DFT results

compound & space group & system & functional & remark & result \\
\hline
ZrTl$_{2}$Br$_{6}$(110) surface & C2/m & slab thickness = 11.9 Å & PET-OMat-S (machine-learned potential) & doubtful: the cells may differ in a second way, such as a distortion that only some of them made, so their differences needn't come from the stated change & surface energy 0.0 J/m² \\
InSc$_{2}$Y$_{3}$N$_{6}$(010) surface & Cmmm & slab thickness = 14.2 Å & HSEsol & - & theoretical band gap 1.3 eV \\
AlRu$_{3}$Nb$_{2}$(101) surface & P4/mmm & slab thickness = 11.7 Å & DFT-PBEsol & - & surface energy 3.0 J/m² \\
GaTi$_{2}$N(11$\bar{2}$0) surface & R3m & slab thickness = 7.4 Å & BEEF-vdW & - & work function 3.5 eV \\
Ga$_{3}$N$_{2}$P(100) surface & C2 & slab thickness = 15.2 Å & DFT-PBEsol & - & electron affinity 4.4 eV \\
ZrTa2AlC2 & P63/mmc & Nb substituting for Zr, 1 in 8 & DFT (r2SCAN) & - & lattice constant a 3.156 Å; lattice constant c 19.25 Å; mean distance from the doped site to its 6 nearest neighbours 2.286 Å; change in volume per atom -0.618 % \\
Al$_{3}$Co(10$\bar{1}$0) surface & P$\bar{3}$m1 & slab thickness = 14.6 Å & DFT-PBEsol & - & net moment 0.1 μB per atom \\
2H-CuYO$_{2}$ & P6$_{3}$/mmc & substitutional Pb impurity at the Cu site, 1 out of 8 & DFT (r2SCAN) & - & net spin moment of the cell 0.999 μB; largest spin moment on one atom 0.245 μB \\
Ti$_{3}$Hf$_{2}$Ge$_{4}$(010) surface & P2$_{1}$/c & slab thickness = 6.8 Å & hybrid DFT (HSE06) & - & theoretical band gap 0.0 eV \\
GaFe$_{4}$Ti$_{3}$ & P4/mmm & - & DFT-PBEsol & - & lattice constant a 2.914 Å; lattice constant c 11.46 Å \\
Zn$_{3}$BeTe$_{4}$(100) surface & I$\bar{4}$2m & slab thickness = 8.9 Å & DFT-PBEsol & - & ionization potential 5.4 eV \\
ZnCd$_{2}$Se$_{3}$(110) surface & Cmc2$_{1}$ & slab thickness = 12.3 Å & DFT-PBEsol & - & surface energy 0.3 J/m² \\
Cu$_{2}$RhTi & I4/mmm & substitutional Hf impurity at the Ti site, 1 out of 9 & DFT (r2SCAN) & - & lattice constant a 3.588 Å; lattice constant c 8.174 Å; mean distance from the doped site to its 12 nearest neighbours 2.695 Å; change in volume per atom 1.046 % \\
Al$_{2}$Pd$_{8}$Sb(110) surface & C2/m & slab thickness = 11.6 Å & DFT-PBEsol & - & theoretical band gap 0.0 eV \\
AlGa$_{2}$N$_{2}$As & Pm & neutral missing N atom (site 1 of 4), 24-atom supercell, elemental reference states & DFT-PBEsol & - & defect formation energy 2.0 eV \\
tetragonal perovskite potassium niobate & - & substitutional Na impurity at the K site, 1 out of 8 & hybrid DFT (HSE06) & - & theoretical widest gap near the Fermi level 2.979 eV; theoretical gap between filled and empty levels 2.979 eV \\
CsVS3 & P-1 & (110) surface, 9.9 Å film & DFT-PBEsol & - & largest spin moment on one atom 0.529 μB \\
double perovskite ScCa$_{2}$SbO$_{6}$ & - & - & hybrid DFT (HSE06) & - & energy of formation -2.8 eV per atom \\
Pt5Al & P4/mmm & (101) surface, 10.8 Å film & DFT-PBEsol & - & work function 5.3 eV \\
NiAs-type SnCu & P63/mmc & Sc substituting for Sn, 1 in 16 & PET-OMat-S (machine-learned potential) & - & substitution energy -0.6 eV \\
Ga6Al2N3As5 & P1 & neutral N vacancy (site 1 of 3), 32-atom cell, from the pure elements & PET-OMat-S (machine-learned potential) & - & defect formation energy 1.5 eV \\
AuKS$_{3}$ & C2/c & - & DFT (r2SCAN) & - & mean electron mass 0.81 electron masses \\
Ag$_{3}$Cu$_{9}$Ti$_{4}$ & Pm$\bar{3}$m & - & DFT (r2SCAN) & - & energy of formation 0.0 eV per atom \\
GaPtGe & F$\bar{4}$3m & neutral antisite Ge on the Ga sublattice, simulation box of 24 atoms & DFT (r2SCAN) & - & mean outward shift of the defect site's first shell of neighbours -0.007 Å; largest shift of a host atom 0.029 Å \\